{"compound": "B₄P₃As", "space_group": "R3m", "method": "PET-OMat-S+D3(BJ) (machine-learned potential)", "formation energy per atom [eV atom⁻¹]": -0.3}